Calculations on Ti$_4$ZnAl$_{11}$ [P4mm] with r2SCAN meta-GGA yield an elastic stiffness C11 of 224 GPa, an elastic stiffness C12 of 72.4 GPa, an elastic stiffness C13 of 54.1 GPa, an elastic stiffness C33 of 227 GPa, an elastic stiffness C44 of 90.0 GPa and an elastic stiffness C66 of 117 GPa.

Calculations on CsNaZnS$_2$ [C2/c] with r2SCAN+rVV10 (remark: elastically unstable) yield an elastic stiffness C44 of 0.9 GPa, an elastic stiffness C55 of 11.0 GPa, an elastic stiffness C66 of 19.0 GPa, an elastic stiffness C15 of 4.3 GPa, an elastic stiffness C25 of -1.0 GPa and an elastic stiffness C35 of -1.6 GPa.

Calculations on CoGaCr$_2$O$_6$ [R3] with r2SCAN+U yield an elastic stiffness C15 of 7.3 GPa.

Calculations on NdTeCl [P4/nmm] with r2SCAN+rVV10 yield an elastic stiffness C11 of 100 GPa, an elastic stiffness C12 of 53.8 GPa, an elastic stiffness C13 of 43.0 GPa, an elastic stiffness C33 of 122 GPa, an elastic stiffness C44 of 31.7 GPa and an elastic stiffness C66 of 50.9 GPa.

With r2SCAN meta-GGA, we obtain for DyCuW$_2$O$_8$ [P$\bar{1}$] an elastic stiffness C11 of 175 GPa, an elastic stiffness C12 of 97.9 GPa, an elastic stiffness C13 of 53.8 GPa, an elastic stiffness C22 of 247 GPa, an elastic stiffness C23 of 84.2 GPa and an elastic stiffness C33 of 115 GPa.

With r2SCAN meta-GGA, we obtain for Zr$_2$ZnC [Cmcm] an elastic stiffness C11 of 290 GPa, an elastic stiffness C12 of 66.3 GPa, an elastic stiffness C13 of 74.0 GPa, an elastic stiffness C22 of 226 GPa, an elastic stiffness C23 of 53.1 GPa and an elastic stiffness C33 of 317 GPa.

With r2SCAN meta-GGA, we obtain for Rh$_4$Sn$_3$As [Pm] an elastic stiffness C11 of 252 GPa, an elastic stiffness C12 of 140 GPa, an elastic stiffness C13 of 118 GPa, an elastic stiffness C22 of 140 GPa, an elastic stiffness C23 of 117 GPa and an elastic stiffness C33 of 171 GPa.

With r2SCAN meta-GGA, we obtain for Tm2Co2Al [Immm] an elastic stiffness C44 of 26.7 GPa, an elastic stiffness C55 of 44.8 GPa and an elastic stiffness C66 of 41.6 GPa.

Calculations on K3Au5Tl [Imma] with r2SCAN meta-GGA yield an elastic stiffness C44 of 23.2 GPa, an elastic stiffness C55 of 21.0 GPa and an elastic stiffness C66 of 11.0 GPa.

Calculations on Ti$_8$Nb$_6$Al [R$\bar{3}$] with r2SCAN meta-GGA yield an elastic stiffness C15 of 2.7 GPa.

Calculations on NaIrO$_3$ [Cmcm] with r2SCAN meta-GGA yield an elastic stiffness C44 of 29.4 GPa, an elastic stiffness C55 of 51.8 GPa and an elastic stiffness C66 of 37.8 GPa.

With r2SCAN+rVV10, we obtain for C$_8$H$_8$CuN$_2$O$_6$ [P2$_1$/c] an elastic stiffness C46 of 1.9 GPa.